DFT results

formula, case, method, remark, "ΔE_a,app (covered − clean), with gas-phase reference states [eV]"
the reaction (CH3)3CNH2* → CH3C(CH2)(CH3)NH2* + H* on Mo(110) precovered with 2.3 (Cp) per nm², 1.75 nm² cell, r²SCAN+rVV10//rev-vdW-DF2, the same calculation in rev-vdW-DF2 missed its lab check on clean surfaces' barriers; the clean surface's cell may differ in width, 0.40
the reaction H2* → 2 H* on Al/Sc-terminated Al3Sc(111) precovered with 6.0 I per nm², 1.16 nm² cell, rev-vdW-DF2, this method missed its lab check on clean surfaces' barriers; it binds differently on the clean surface, 0.19
conversion of adsorbed N₂O to adsorbed N₂ plus adsorbed oxygen on Ru(0001) covered beforehand by 1.3 DMBD per nm², "1.59 nm² cell, dmbd: 2,3-dimethylbutadiene", rev-vdW-DF2, this method missed its lab check on clean surfaces' barriers; the clean surface's value is doubtful; the clean surface's cell may differ in width, 0.00
reaction Si3H8* → SiH3SiH2* + SiH3* on Ru/Si-terminated CsCl-type RuSi(110) precovered with 2.1 tmm per nm², "0.97 nm² cell, tmm: trimethylenemethane", rev-vdW-DF2, "this method missed its lab check on clean surfaces' barriers; the barrier may be far too high, as the path may not begin at the reactant's lowest pose; the layer rearranges into a higher form than its reference, and a lower one may exist; the clean surface was searched harder than the layer", 1.12
the reaction SiHCl3* → SiHCl2* + Cl* on Si-terminated MnP-type RhSi(011) (axes b < a < c) precovered with 10.1 F per nm², 1.58 nm² cell, r²SCAN+rVV10//rev-vdW-DF2, "the same calculation in rev-vdW-DF2 missed its lab check on clean surfaces' barriers; the layer has a lower arrangement that the search missed; the surface itself rearranges; counts from the reactant's rearranged layer; the top may be too high, as its layer is in a higher form than the reactant's; may include a further rebuilding of the surface; the clean surface's value is doubtful; it binds differently on the clean surface", 1.79
the reaction Ir(C2H4)2(Cp)* → Ir(C2H4)(Cp)* + C2H4* on Ir(211) precovered with 4.4 CO per nm², 1.82 nm² cell, RPBE//rev-vdW-DF2, "the barrier may be far too high, as the path may not begin at the reactant's lowest pose; the clean surface was searched harder than the layer; the clean surface's cell may differ in width; the clean surface's value is doubtful", 2.84
reaction Cu(dmap)2* → Cu(CH3N(CH3)CH2CH(CH2)O)(dmap)* + H* on Al-terminated θ-CuAl2(001) precovered with 15.9 Al per nm², "1.83 nm² cell, dmap: 1-dimethylamino-2-propoxide", optB88-vdW//rev-vdW-DF2, "the same calculation in rev-vdW-DF2 missed its lab check on clean surfaces' barriers; the surface itself rearranges; the clean surface was searched harder than the layer; only an estimate, as no saddle converged; it binds differently on the clean surface", 0.81
the reaction Si2H6* → 2 SiH3* on Si-terminated IrSi(011) (axes b < a < c) precovered with 7.6 Si per nm², 1.57 nm² cell, r²SCAN+rVV10//rev-vdW-DF2, the same calculation in rev-vdW-DF2 missed its lab check on clean surfaces' barriers; it binds differently on the clean surface; the clean surface's value is doubtful, 0.24
MoF₅(a) → MoF₄(a) + F(a) on Si-terminated Mo₃Si(110) predosed to a coverage of 7.4 Cl atoms/nm², 1.35 nm² cell, RPBE//rev-vdW-DF2, "the saddle has no imaginary mode on a rigid slab; the layer rearranges into a higher form than its reference, and a lower one may exist", 2.99
reaction Ru(EtCp)2* + H* → Ru(EtCp)* + EtCpH* on Al-terminated RuAl(100) precovered with 13.6 H per nm², "1.61 nm² cell, EtCpH: 1-ethylcyclopentadiene", r²SCAN+rVV10//rev-vdW-DF2, "the same calculation in rev-vdW-DF2 missed its lab check on clean surfaces' barriers; only an estimate, as no saddle converged; it binds differently on the clean surface; the clean surface's cell may differ in width; the clean surface's value is doubtful", -1.77
reaction MoH2Cp2* → MoHCp2* + H* on Si-terminated tetragonal MoSi2(112) precovered with 7.3 H per nm², 1.65 nm² cell, rev-vdW-DF2, this method missed its lab check on clean surfaces' barriers; the surface itself rearranges; the clean surface was searched harder than the layer; the clean surface's value is doubtful, 0.20
reaction NiCp(NO)* → Ni(Cp)* + NO* on Al/Ni-terminated NiAl(110) precovered with 22.4 Ni per nm², 0.94 nm² cell, r²SCAN+rVV10//rev-vdW-DF2, "the same calculation in rev-vdW-DF2 missed its lab check on clean surfaces' barriers; the surface itself rearranges; may include the slab's own magnetism; the layer rearranges into a higher form than its reference, and a lower one may exist; it binds differently on the clean surface", -1.53
cleavage of SiH₃Cl* into SiH₂Cl* + H* on a TaSi₂(101̄2) slab terminated by Si and pre-covered by 7.9 CH₃ per nm², 1.53 nm² cell, optB88-vdW//rev-vdW-DF2, the same calculation in rev-vdW-DF2 missed its lab check on clean surfaces' barriers; the layer has a lower arrangement that the search missed; the surface itself rearranges, 0.61
reaction Co(iPr-dad)2* → Co(CH3CH(CH3)NCHCNCH(CH3)CH3)(iPr-dad)* + H* on Co/Si-terminated CoSi(100) precovered with 2.6 CH3 per nm², "1.56 nm² cell, iPr-dad: 1,4-diisopropyl-1,4-diazabutadiene", rev-vdW-DF2, this method missed its lab check on clean surfaces' barriers, 0.29
reaction SiH3Cl* → SiH3* + Cl* on Si-terminated C54-TiSi2(111) precovered with 3.9 (Cp) per nm², 1.82 nm² cell, rev-vdW-DF2, this method missed its lab check on clean surfaces' barriers; the layer has a lower arrangement that the search missed; the surface itself rearranges; DFT didn't follow the whole path; the clean surface's value is doubtful; the clean surface's cell may differ in width; it binds differently on the clean surface, 0.79
reaction Ni(CH2CHCH2)(Cp)* → Ni(cyclo[CCHCHCHCH])(CH2CHCH2)* + H* on Ni/Si-terminated NiSi(111) precovered with 4.3 I per nm², 1.16 nm² cell, optB88-vdW//rev-vdW-DF2, "the same calculation in rev-vdW-DF2 missed its lab check on clean surfaces' barriers; the barrier may be too high, as the path starts above the reactants' lowest state; the layer rearranges into a higher form than its reference, and a lower one may exist; it binds differently on the clean surface", 0.82
reaction Si2Cl6* → 2 SiCl3* on Ni-terminated δ-Ni2Si(100) (axes b < a < c) precovered with 1.9 PF3 per nm², 1.05 nm² cell, rev-vdW-DF2, "this method missed its lab check on clean surfaces' barriers; close to its periodic image, so may depend on the cell's size; only an estimate, as no saddle converged; the clean surface's value is doubtful", 0.20
Si₂Cl₆* → 2 SiCl₃* on Si-terminated NbSi₂(101̄2) with 16.9 nm⁻² of preadsorbed Nb, 1.53 nm² cell, optB88-vdW//rev-vdW-DF2, "the same calculation in rev-vdW-DF2 missed its lab check on clean surfaces' barriers; the surface itself rearranges; the layer rearranges into a lower form than its reference; the layer is metastable; the clean surface's value is doubtful; only an estimate, as no saddle converged; a reactant or product has no intact minimum", -1.83
the reaction Co(tmeda)Cl2* → Co(tmeda)Cl* + Cl* on Si-terminated CoSi2(111) precovered with 5.4 CH3 per nm², "1.49 nm² cell, tmeda: tetramethylethylenediamine", RPBE//rev-vdW-DF2, "the surface itself rearranges; the barrier may be too low, as DFT didn't follow the whole path; the clean surface was searched harder than the layer; the top lies below the separated reactants or products", 0.22
"H transfer from adsorbed CH₃CH(CH₃)OH to the surface, leaving adsorbed CH₃CH(CH₂)OH, on Rh(111) already bearing 1.9 MeCp ligands per square nanometer", 1.57 nm² cell, RPBE//rev-vdW-DF2, it binds differently on the clean surface; the clean surface's cell may differ in width, 0.53
the reaction Al(C2H5)3* → Al(C2H5)2* + C2H5* on Al-terminated Al3Ta(110) precovered with 5.7 Br per nm², 1.4 nm² cell, RPBE//rev-vdW-DF2, "the barrier may be far too high, as the path may not begin at the reactant's lowest pose; the layer rearranges into a higher form than its reference, and a lower one may exist; only an estimate, as no saddle converged; it binds differently on the clean surface; the clean surface's value is doubtful", 0.56